Simulation summary

Crystal & Space group & Case & Method & Zero phonon line (electron capture at charge +1) [eV] & Relaxation energy (electron capture at charge +1) [eV] & Mean phonon energy (electron capture at charge +1) [meV] & Lower bound on the Huang Rhys factor (electron capture at charge +1) & Classical barrier to nonradiative capture (electron capture at charge +1) [eV] & Emission width at 300 K (electron capture at charge +1) [eV] \\
\hline
Cu2O & Pn-3m & B on Cu's site & r²SCAN with HSE06 band edges & 1.08 & 0.27 & 26 & 10.4 & 0.60 & 0.29 \\